Simulation summary

Hf2Se3 (No. 15) / DFT-r2SCAN / mean atoms-in-molecules (AIM) charge on Hf 1.86 e / mean atoms-in-molecules (AIM) charge on Se -1.24 e